Calculated properties

Formula, Space group, Case, Method, Remark, ΔE_f [eV]
C1 Ta1 Ti1, R3m, "neutral vacant titanium site (site 1 of 2), relative to the pure elements, supercell of 24 atoms", DFT-r2SCAN, -, 4.15
As3 Ga5 In1 Sb3, Pmm2, "neutral vacant gallium site (site 5 of 5), relative to the pure elements, supercell of 24 atoms", GAM, -, 2.87
Cd3 S2 Te2 Zn1, P3m1, "neutral antisite cadmium on the tellurium sublattice (next to 4 Cd), relative to the pure elements, supercell of 32 atoms", DFT (LDA), doubtful: it includes the strain energy of another functional's geometry, 2.59
Pd12AuSn3, P4/mmm, "neutral Pd vacancy (site 2 of 5), 32-atom cell, from the pure elements", DFT-PBEsol, -, 1.37
ordered W0.25Mo0.75Se2, Imm2, "neutral molybdenum self-interstitial, relative to the pure elements, supercell of 24 atoms", optB88-vdW, doubtful: it includes the strain energy of another functional's geometry, 3.54
Al1 Ga3 P3 Sb1, Pmm2, "neutral phosphorus self-interstitial, relative to the pure elements, supercell of 32 atoms", DFT-HSE06, doubtful: it includes the strain energy of another functional's geometry, 3.44
P1 Ru1 Ta1, Pnma, "neutral vacant tantalum site, relative to the pure elements, supercell of 24 atoms", DFT-r2SCAN, -, 2.30
ordered W0.875Mo0.125, R-3m, "neutral vacant tungsten site (site 2 of 3), 32-atom cell, Mo-rich growth conditions", DFT-PBEsol, doubtful, 3.28
Fe7 Rh1, R-3m, "neutral vacant iron site (next to 11 Fe and 3 Rh), 32-atom cell, Fe-rich growth conditions", DFT-PBEsol, -, 2.19
Sc2Co2Si, C2/m, "neutral Co vacancy, 35-atom cell, from the pure elements", MACE-MPA-0 (machine-learned potential), -, 1.56
Zr3Ti2Ir3, P63/mcm, "neutral Ir vacancy, 32-atom cell, from the pure elements", DFT-r2SCAN, -, 3.83
La4 Rh3, I-43d, "neutral lanthanum self-interstitial, 28-atom cell, Rh-rich growth conditions", DFT-PBEsol, -, 3.05
O8 Sr3 Ta2, R-3m, "neutral vacant oxygen site (2-fold site), relative to the pure elements, supercell of 52 atoms", SevenNet-0 (machine-learned potential), -, 6.01
CdZn3STe3, Pm, "neutral S-on-Te antisite (site 1 of 3), 32-atom cell, from the pure elements", r2SCAN+D3(BJ), -, -0.62
ordered CdS0.5Te0.5, Pmn2_1, "neutral interstitial copper, relative to the pure elements, supercell of 32 atoms", optB88-vdW, doubtful: it includes the strain energy of another functional's geometry, 1.82
Nb2WSi3C6, P3m1, "neutral Nb-on-W antisite, 48-atom cell, from the pure elements", optB88-vdW, doubtful: it includes the strain energy of another functional's geometry, -0.89
Bi1 La2 Sb1 Te2, P-4m2, "neutral tellurium self-interstitial, relative to the pure elements, supercell of 24 atoms", WC, doubtful: it includes the strain energy of another functional's geometry, 2.55
MgSc4C2S, P-6m2, "neutral S-on-C antisite, 32-atom cell, from the pure elements", DFT-r2SCAN, -, -2.24
Pd3 S2 Sb2, I2_13, "neutral antisite antimony on the sulfur sublattice, relative to the pure elements, supercell of 28 atoms", DFT-r2SCAN, -, 0.82
CuCo2O4 spinel, -, "neutral vacant cobalt site, relative to the pure elements, supercell of 28 atoms", DFT-r2SCAN, -, 3.88
Ba2MgAl2As4, C2/m, "neutral Al vacancy, 36-atom cell, from the pure elements", DFT-r2SCAN, -, 2.18
Ba3CaFe2O9, P-3m1, "neutral Ca-on-Ba antisite (site 1 of 2), 30-atom cell, from the pure elements", r2SCAN-L, doubtful: it includes the strain energy of another functional's geometry, 0.54
Ge4 S2 Se3 Sn1, R3m, "neutral vacant germanium site (site 2 of 4), relative to the pure elements, supercell of 40 atoms", DFT (LDA), -, 0.46
ordered Mg0.4Zn0.6Te, I-4m2, "neutral antisite zinc on the magnesium sublattice, relative to the pure elements, supercell of 30 atoms", DFT-r2SCAN, -, 0.96
N1 Ti1 V1, P3m1, "neutral vacant titanium site, relative to the pure elements, supercell of 27 atoms", DFT (LDA), doubtful: it includes the strain energy of another functional's geometry, 4.48
Cu1 Sc6 Te2, P-62m, "neutral vacant tellurium site, relative to the pure elements, supercell of 27 atoms", r2SCAN-L, doubtful: it includes the strain energy of another functional's geometry, 4.23
Fe1 Ir1 Rh1 Sc1, F-43m, "neutral antisite iridium on the scandium sublattice, relative to the pure elements, supercell of 32 atoms", DFT-PBEsol, -, 2.67
Al3 Hf12 Zr1, P4/mmm, "neutral antisite aluminum on the hafnium sublattice (site 2 of 5), relative to the pure elements, supercell of 32 atoms", DFT-r2SCAN, -, -0.43
TaMoSSe3, P3m1, "neutral Ta interstitial, 48-atom cell, from the pure elements", r2SCAN+D3(BJ), -, 0.12
Ge1 Pt1 Sn1, F-43m, "neutral antisite germanium on the tin sublattice, relative to the pure elements, supercell of 24 atoms", DFT-HSE06, doubtful: it includes the strain energy of another functional's geometry, 0.30
Y3VPd12, P4/mmm, "neutral Y-on-Pd antisite (site 2 of 5), 32-atom cell, from the pure elements", DFT-PBEsol, -, 0.31
TaMoS3Se, P-3m1, "neutral Mo vacancy, 36-atom cell, from the pure elements", MACE-MPA-0 (machine-learned potential), doubtful: it includes the strain energy of another functional's geometry, 5.44